{"compound": "rock-salt SnAs", "space_group": "Fm-3m, no. 225", "method": "PBEsol, at 300 K with vibrations", "PBEsol volume at 300 K including vibrational effects [Å³/atom]": 23.68}